Computed values

Formula  Symmetry  Functional  ΔH$_f$ [eV atom⁻¹]
Cd3TeSe2  C2  PBEsol  -0.41